Task: estimate the B2GP-PLYP-D3(BJ)//ωB97X-D3(BJ) result for the TaO(NH₂)₂ + NH₂ dissociation channel of the isolated TaO(NH₂)₃ molecule (remark: not checked against measurements).
Answer: D_0 4.48 eV

Task: estimate the r2SCAN+rVV10 result for the (001) surface of θ (C2/m) Al2O3 (with water at a chemical potential of -1.5 eV from a free molecule's energy at 0 K, lowest termination found) (remark: this method missed its lab check).
Answer: surface energy 1.24 J/m²

Q: What does hybrid DFT (HSE06) give for an interstitial O2 molecule in amorphous In-Ga oxide (In:Ga = 3:1) (at a site beside a void where it rests at charge 0 as a triplet O2 molecule, with O bonded to In at 2.64 Å, and O bonded to In at 2.51 Å, In at 2.51 Å) (remark: a learned potential made the glass; not checked against measurements, and a related check on crystals missed; one site in one model; includes a lasting rearrangement of the glass)?
A: The (0/2−) thermodynamic transition level below the conduction band edge is 0.78 eV, the (0/−) thermodynamic transition level below the conduction band edge is 1.29 eV and the (−/2−) thermodynamic transition level below the conduction band edge is 0.28 eV.

Task: estimate the G₀W₀@r2SCAN + r2SCAN+rVV10 relaxation energies result for a Ti interstitial (Tiᵢ) in α-diarsenic triselenide (remark: a lower state may be missing; less sure for a partly filled d or f shell; not converged with the cell's size; not checked against measurements).
Answer: (0/2−) thermodynamic transition level above the valence band edge 1.67 eV

Task: estimate the LAK on r2SCAN geometries result for a Zn atom (bonded to 4 O at 1.97 to 2.09 Å) in amorphous In-Ga-Zn oxide (In:Ga:Zn = 1:1:2) (defect-free, quenched sample 2) (remark: such values missed their lab check; a learned potential made the glass).
Answer: C_Q (e²qQ/h) of ⁶⁷Zn -20.4 MHz

Q: What does rev-vdW-DF2 give for PH₂(ads) → PH(ads) + H(ads) on RhAl(110) with mixed Al/Rh termination (remark: this method missed its lab check)?
A: The forward barrier E_a,fwd, referenced to the adsorbed reactant is 0.41 eV.

Q: What does rev-vdW-DF2 give for the band of the Si-H stretch of SiH bonded to two Cl and Si (one mode per cell) at the reacting site after the step SiH2Cl2(g) → SiHCl2* + H* (at the two atoms of one dimer (bare Si and bare Si)) on clean Si0.75Ge0.25(001)-2×1 (A_cell = 2.4 nm²) (remark: the product may have lower forms)?
A: The mean bond length ⟨r⟩ of the stretching bonds is 1.494 angstrom.

Task: estimate the B2GP-PLYP-D3(BJ)//ωB97X-D3(BJ) result for the gas-phase dissociative electron attachment e⁻ + MeOCH2CH2OMe → CH3OCH2CH2 + OCH3⁻ (parent molecule: 1,2-dimethoxyethane) (remark: not checked against measurements).
Answer: thermodynamic threshold (T = 0 K) 2.00 eV

Q: What does ωB97M-V//ωB97X-D3(BJ) give for the gas-phase F-loss channel [RuF₂]⁺ → [RuF]⁺ + F (remark: not checked against measurements)?
A: The dissociation energy D_0 is 3.06 eV.

Q: What does r2SCAN+rVV10 give for monoclinic (P21/c) Hf₀.₅Zr₀.₅O₂ with Gd on 3.12% of cation sites and F on 1.56% of anion sites (cell and ions relaxed to zero stress, single Zr₁₆Hf₁₅GdO₆₃F SQS cell)?
A: The mass per unit volume is 7.914 g/cm^3 and the effective phonon frequency of the polar modes is 345 cm⁻¹.

Task: estimate the B3LYP-D4/C-PCM result for TS2 (aqueous Si–O cleavage by H₂F₃⁻, Si(OSiH₃)₃-OH cluster model of SiO₂) (3 further explicit waters, etchant at 1 mol/L, associative path; at this point: Si-O breaks).
Answer: Si–O_LG distance (LG: leaving group) 2.315 angstrom and imag. freq. (abs. value) 122 cm⁻¹

Task: estimate the rev-vdW-DF2//r2SCAN+rVV10 result for the reaction SiHCl* → SiCl* + H* (decomposition of an adsorbed fragment; the group's H moves to a surface Si atom that is bonded to its site) bridging neighbouring atoms of two dimers in one row (Si and Si) on Si(001)-(2×1) with no spectator adsorbates around the reaction site (lateral cell area of 2.36 nm²) (remark: not checked against measurements; a state with two lone dangling bonds may have a lower, spin-polarized form; its electronic state is in doubt).
Answer: Δ_rE -0.07 eV

Task: estimate the DFT (r2SCAN) result for a substitutional In impurity at the Hf site (In_Hf) in monoclinic hafnium(IV) oxide [P2₁/c, No. 14] (lowest formation energy configuration for each q) (remark: not checked against measurements).
Answer: relaxation volume at charge -1, Fermi level at the top of the valence band 4.2 Å³, charge-state -1 relaxation volume, Fermi level pinned to the conduction band edge 3.3 Å³, formation energy shift per percent of tensile biaxial (001) strain, q = -1, at E_F = E_V -75 meV/% and strain derivative of the defect formation energy under uniaxial tension along [100], charge state -1, Fermi level at the VBM -57 meV/%

Task: estimate the RPBE//rev-vdW-DF2 result for SiH2OH adsorbed on Mo(110) (remark: the same calculation in rev-vdW-DF2 missed its lab check; some starts fell apart, so it may be short-lived).
Answer: formation energy (gas-phase references: H₂O, SiH₄, H₂) -2.18 eV

Q: What does r2SCAN+rVV10 give for ZrO₂ in the tetragonal P42/nmc structure with Ca replacing 3.12% of the cations, charge-balanced by vacancies on 1.56% of the O sites (0% biaxial strain relative to the polar phase's (001) plane, lowest-energy orientation for this phase, one Zr₃₁CaO₆₃ SQS cell)?
A: The mean Bader net atomic charge on calcium is 1.58 e, the mean Bader net atomic charge on zirconium is 2.69 e and the mean Bader net atomic charge on oxygen is -1.35 e.

Q: What does detailed balance with unit sticking on optB88-vdW//rev-vdW-DF2 give for the SiF₂–NiSi(010) adsorption system (nickel/silicon surface termination, Miller indices in the b < a < c setting) (remark: the same calculation in rev-vdW-DF2 missed its lab check on binding energies; some starts fell apart, so it may be short-lived)?
A: The log10 of the thermal desorption rate constant k_des in s⁻¹ at 200 °C is -5.0, the log10 of the thermal desorption rate constant k_des in s⁻¹ at 300 °C is -1.2 and the log10 of the thermal desorption rate constant k_des in s⁻¹ at 400 °C is 1.4.

Task: estimate the r2SCAN + T-matrix and Boltzmann transport result for a substitutional Cd impurity at the C site (Cd_C) in 3C-carborundum [F4̄3m, No. 216] (q = +1, S = 3/2, without phonon–carrier scattering, n_def = 1×10²⁰ cm⁻³) (remark: this method missed its lab check on dopants that give free carriers; the defect's scattering is probably a little low; leaves out scattering by the defect's spin or reorientation; may not be converged in the phonon mesh).
Answer: drop in κ_lat at T = 300 K 64 % and excess thermal resistivity at 300 K 3.5 m K/kW

Task: estimate the optB88-vdW//rev-vdW-DF2 result for the reaction Ti(CH3)* + H* → Ti* + CH4* on Si-terminated C49-TiSi2(021) (axes a < c < b) (remark: this method puts whole depositions too far uphill).
Answer: Δ_rE for separately adsorbed species 0.14 eV

Task: estimate the HSE06 ΔSCF on r2SCAN+rVV10 geometries result for an N atom (bonded to H, and to N of the surface; accepting 2 H bonds from N) of intact adsorbed NH on β-Si₃N₄(0001) surface with 6.0 NH₂ and 6.0 NH groups per nm² (areal coverage of 0.67 per square nanometer) (remark: not checked against measurements; at best metastable, as a reacted form is lower).
Answer: N 1s core-level shift with respect to N bound to 3 H atoms in gaseous NH₃ -3.93 eV

Q: What does HSE06 (relaxed in HSE06) give for oxygen vacancy in low-density amorphous InGaZnO₄ (5.53 g/cm³) (168-atom supercell, sample 8) (remark: a learned potential made the glass; not checked against measurements)?
A: The long-range diffusion barrier relative to the most stable site, q = +2 is 1.25 eV.

Q: What does B2GP-PLYP-D3(BJ)//ωB97X-D3(BJ) give for the gas-phase dissociation Zr(SiH3)(OMe)3 → Zr(SiH3)(OMe)2 + OCH3 (remark: not checked against measurements)?
A: The D_0 is 5.25 eV.

Task: estimate the ωB97M-V//ωB97X-D3(BJ) result for gaseous RuCl3(NH2) (name: amidotrichlororuthenium).
Answer: spin multiplicity of the ground state 1

Q: What does DFT (r2SCAN) give for the fcc Cu(111) / L12 Al3Li(111) junction (sequence from the lowest layer up, 19:4 near-coincidence of surface cells, strains within 1.3%, 23° rotation between one crystal's close-packed rows and the next's) (remark: an idealized interface; a layer is distorted or partly rebuilt)?
A: The d_int between the lower Cu and the upper Al₃Li is 2.03 angstrom, the nearest-neighbour Cu–Li distance from the lower Cu to the upper Al₃Li is 2.51 angstrom and the nearest-neighbour Cu–Al distance from the lower Cu to the upper Al₃Li is 2.37 angstrom.

Task: estimate the r2SCAN+rVV10 result for one N2 molecule in F-doped silicon oxide (SiOF) with 7 at.% F (amorphous Si₃₆F₈O₆₈ model) (at rest in the deepest energy well of a single cell, centered 2.98 Å from the closest atom of the undisturbed matrix, with a closest contact of 3.07 Å between N and F) (remark: the glass is a bond-switching model).
Answer: highest harmonic frequency of the guest (host atoms fixed) 2500 cm⁻¹, ω_harm of the guest (2nd highest mode, fixed host) 110 cm⁻¹, 3rd highest guest harmonic frequency in the frozen-host approximation 100 cm⁻¹, 4th highest guest harmonic frequency in the frozen-host approximation 80 cm⁻¹ and 5th highest guest harmonic frequency in the frozen-host approximation 70 cm⁻¹

Q: What does PBEsol (partly with r2SCAN force constants) + T-matrix and Boltzmann transport give for a substitutional Mg impurity at the Ga site (Mg_Ga) in α-gallium sesquioxide [R3̄c, No. 167] (1×10²⁰ cm⁻³ of defects in the -1 charge state, neglecting phonon-carrier scattering) (remark: the same calculation in r2SCAN missed its lab check on dopants that give free carriers; the defect's scattering is probably a little low)?
A: The defect contribution to the mean phonon scattering rate at 1.5 THz is 0.13 ns⁻¹, the defect contribution to the mean phonon scattering rate at 2 THz is 0.39 ns⁻¹, the defect contribution to the mean phonon scattering rate at 3 THz is 2.7 ns⁻¹, the defect contribution to the mean phonon scattering rate at 4 THz is 19 ns⁻¹, the defect contribution to the mean phonon scattering rate at 6 THz is 55 ns⁻¹ and the defect contribution to the mean phonon scattering rate at 8 THz is 61 ns⁻¹.

Q: What does hybrid DFT (HSE06) give for an interfacial Si dangling bond (O₂Si back-bonds) at the Si(001)/SiO₂ interface, structural model 2 (0.9 Å into the amorphous SiO2 from interface 1, total charge 0, reaction: Si-H + H′2 → Si-H′ + HH′) (remark: one path at one site in one model; this method missed its lab check)?
A: The energy barrier from the initial state to the transition state is 2.29 eV, the reverse barrier is 2.40 eV and the energy of reaction (final minus initial state) is -0.11 eV.

Task: estimate the ωB97M-V//ωB97X-D3(BJ) result for MoI₄ + SiH₃ → MoI₃ + SiH₃I (abstraction, gas phase) (remark: this method missed its lab check on activation energies).
Answer: enthalpy of activation at 298 K relative to the separated reactants on the quartet path -81.4 kJ/mol

Q: What does DFT (r2SCAN) give for the N dopant at the O site of amorphous In-Ga-O with cation ratio In:Ga = 1:5 (at an O site with original Ga–O bond lengths of 1.80, 1.85 and 1.95 Å) (remark: a learned potential made the glass; not checked against measurements, and a related check on crystals missed; one site in one model)?
A: The energy of reaction of ½N₂ with the oxygen vacancy of charge 0 to give a filled site of charge -1 (Fermi level at the bottom of the conduction band, negative if energetically favourable) is 0.38 eV and the energy of reaction of ½N₂ with the oxygen vacancy of charge +2 to give a filled site of charge -1 (Fermi level at the bottom of the conduction band, negative if energetically favourable) is -1.09 eV.

Q: What does PBEsol on r2SCAN geometries give for the Ag vacancy at the top of the slip by 1/6[11-2] on (111) in Ag [Fm-3m] (remark: not checked against measurements)?
A: The ΔE_seg (site adjacent to the fault plane, nearest position, negative = segregation favored) is -0.024 eV.

Q: What does DFT (r2SCAN) give for the 12 O atoms (those within 4 Å of the defect) at an O vacancy holding one H (charge -1; as H on metal; the missing O was bonded to 2 In and 1 Ga; nearest metals Ga at 1.7 Å, In at 2.1 Å, Zn at 2.7 Å, In at 3.4 Å and Zn at 3.5 Å) in amorphous multicomponent oxide with In, Ga and Zn cations in a mole ratio of 4:2:3 (remark: not checked against measurements; a learned potential made the glass; it may ionize in a larger cell; metals trap two of the electrons, and in HSE06 such forms are almost never as stable as charge +1; includes a lasting rearrangement of the glass; without the cell's charged background, about 0.2 eV higher per unit of positive charge)?
A: The average initial-state O 1s core-level binding energy shift relative to the same atoms in the defect-free structure is -0.15 eV.

Q: What does rev-vdW-DF2 give for solid Zn2(C5Me5)2 (molecular solid, P1̄, 2 f.u. per primitive cell) (remark: this method missed its lab check on differences between like compounds; melting and decomposition are ignored; this method overstates metal-organics' vapor pressures, on average over tenfold; a very soft mode may overstate the entropy and pressure; this functional's sublimation energies depend on the pseudopotentials)?
A: The log10 vapour pressure (Pa) at 25 °C is -4.8, the log10 vapour pressure (Pa) at 100 °C is -0.2, the log10 vapour pressure (Pa) at 150 °C is 2.0, the log10 vapour pressure (Pa) at 200 °C is 3.7 and the sublimation point at 1 Torr is 427 K.

Task: estimate the DFT (r2SCAN) result for an O atom (neighbours Ga at 1.88 Å (which has 5 O), In at 2.05 Å (6 O), In at 2.18 Å (6 O); 2.75 Å from the defect) at interstitial H (charge -1; as H on metal; nearest metals Ga at 1.5 Å, Ga at 2.6 Å, Ga at 2.9 Å, In at 2.9 Å and In at 3.3 Å) in a-InGaO (In:Ga = 2:1) (remark: not checked against measurements; a learned potential made the glass; usually not the lowest form at this charge; includes a lasting rearrangement of the glass; without the cell's charged background, about 0.2 eV higher per unit of positive charge; with the core hole its sign may differ).
Answer: O 1s binding energy shift without final-state effects, relative to the O average in the defect-free film -0.85 eV and change in the atom's initial-state O 1s binding energy on introducing the defect -0.66 eV